According to HSE06 (partly with r2SCAN force constants) + T-matrix and Boltzmann transport, F on P's site in zinc-blende BP in F-43m (charge -1, 1 unpaired electron, F relaxed off the site, no free-carrier scattering, 1e20 defects/cm³, 300 K, relaxation-time approximation) (remark: the same calculation in r2SCAN missed its lab check on dopants that give free carriers; leaves out scattering by the defect's spin or reorientation; from a small supercell, whose images affect the defect strongly) has a frequency at which the cumulative κ_L reaches 50% of its total of 2.9 THz and a phonon MFP Λ at κ_cum/κ_L = 50% of 870 nm.
At the PBEsol (partly with r2SCAN force constants) + T-matrix and Boltzmann transport level, Te_Ge in diamond-cubic germanium in Fd-3m (charge state +1, 1 unpaired electron, free-carrier scattering neglected, defect concentration 1 × 10²⁰ cm⁻³, T = 300 K, RTA) (remark: the same calculation in r2SCAN missed its lab check on dopants that give free carriers; leaves out scattering by the defect's spin or reorientation; from a small supercell, whose images affect the defect strongly; the host's gap nearly or wholly closes in this functional) shows a frequency at which the cumulative κ_L reaches 50% of its total of 0.99 THz and a phonon MFP Λ at κ_cum/κ_L = 50% of 720 nm.
According to r2SCAN + T-matrix and Boltzmann transport, As on O's site in ZnInGaO4 in R3m (ordered model, (1 Ga + 3 Zn)-coordinated O site, neutral, 1 unpaired electron, 1e20 defects/cm³, 300 K, relaxation-time approximation) (remark: this method missed its lab check; leaves out scattering by the defect's spin or reorientation; the real, disordered material conducts heat much less well) has a frequency at which the cumulative κ_L reaches 50% of its total of 1.3 THz and a phonon MFP Λ at κ_cum/κ_L = 50% of 130 nm.
At the PBEsol (partly with r2SCAN force constants) + T-matrix and Boltzmann transport level, Re on Si's site in 4H-SiC in P63mc (4H polytype, hexagonal (h) Si site, charge +1, 2 unpaired electrons, no free-carrier scattering, 1e20 defects/cm³, 300 K, relaxation-time approximation) (remark: the same calculation in r2SCAN missed its lab check on dopants that give free carriers; the defect's scattering is probably a little low; leaves out scattering by the defect's spin or reorientation; from a small supercell, whose images affect the defect strongly) shows a frequency at which the cumulative κ_L reaches 50% of its total of 5.7 THz and a phonon MFP Λ at κ_cum/κ_L = 50% of 99 nm.
At the HSE06 (partly with r2SCAN force constants) + T-matrix and Boltzmann transport level, Nb_Ga in monoclinic gallium sesquioxide (octahedral Ga site, charge state +1, 1 unpaired electron, no phonon–free-carrier scattering, 1×10²⁰ cm⁻³, 300 K, RTA) (remark: the same calculation in r2SCAN missed its lab check on dopants that give free carriers; the defect's scattering is probably a little low; leaves out scattering by the defect's spin or reorientation) shows a frequency at which the cumulative κ_L reaches 50% of its total of 2.2 THz and a phonon MFP Λ at κ_cum/κ_L = 50% of 75 nm.
At the HSE06 (partly with r2SCAN force constants) + T-matrix and Boltzmann transport level, Fe_Al in alpha-aluminum(III) oxide in R-3c (defect charge +1, spin moment 2 μ_B, concentration 1·10²⁰ cm⁻³, RTA solution at T = 300 K, neglecting scattering by free electrons and holes) (remark: the same calculation in r2SCAN missed its lab check on dopants that give free carriers; the defect's scattering is probably a little low; leaves out scattering by the defect's spin or reorientation; the change in the bonds probably reaches beyond the atoms calculated) shows a frequency at which the cumulative κ_L reaches 50% of its total of 4.5 THz and a phonon MFP Λ at κ_cum/κ_L = 50% of 53 nm.
According to PBEsol (partly with r2SCAN force constants) + T-matrix and Boltzmann transport, Ge_Zn in cubic zinc monoselenide (defect charge +2, conc. 1E20 cm-3, temp. 300 K, relaxation-time approx., w/o free-carrier scattering) (remark: the same calculation in r2SCAN missed its lab check on dopants that give free carriers; the defect's scattering is probably a little low; the change in the bonds probably reaches beyond the atoms calculated) has a frequency at which the cumulative κ_L reaches 50% of its total of 1.1 THz and a phonon MFP Λ at κ_cum/κ_L = 50% of 210 nm.
At the r2SCAN + T-matrix and Boltzmann transport level, Y on In's site in wurtzite InN in P63mc (neutral, 1e20 defects/cm³, 300 K, relaxation-time approximation) (remark: this method missed its lab check) shows a frequency at which the cumulative κ_L reaches 50% of its total of 2.2 THz and a phonon MFP Λ at κ_cum/κ_L = 50% of 200 nm.